Formula, Space group, System, Functional, Remark, Result
GeSi4C5, I-4, (110) surface, DFT-r2SCAN, may be polar, E_surf 3.4 J/m2
Mg4CdS5, P3m1, -, DFT-r2SCAN, -, r²SCAN fraction of the positive part of CTE(300 K) compensated by modes with γ_i < 0 37 %; orientationally averaged coefficient of linear thermal expansion α_L at 300 K from fully quasiharmonic r²SCAN calculations 5.1 ppm/K; mean linear CTE mismatch with 17 × 10⁻⁶/K at 300 K (r2SCAN) 12.0 ppm/K
PtSiS3, C2/m, "wavelength: 355, thickness: 2000, diameter: 50, bias: 3, gap: HSE06, bands: semilocal", AMSET (on r2SCAN's bands), -, electron mobility in the photodiode 218.5 cm² V⁻¹ s⁻¹; μ_h (photodiode) 34.5 cm² V⁻¹ s⁻¹
CdTiSnS4Cl2, P3m1, -, r2SCAN+rVV10, -, volume 22 Å3/atom